1. Heusler MnCu2In, (110) facet, 4.3 Å thick film: r2SCAN average nearest-neighbor distance ⟨dNN⟩ 2.626 angstrom, film thickness t from the outermost nuclear positions 2.679 angstrom, shortest interatomic distance 2.602 angstrom
2. Mn2Fe2PdNi3 (space group #123), (110) facet, 3.7 Å thick film: PBEsol average nearest-neighbor distance ⟨dNN⟩ 2.411 angstrom, film thickness t from the outermost nuclear positions 2.104 angstrom, shortest interatomic distance 2.327 angstrom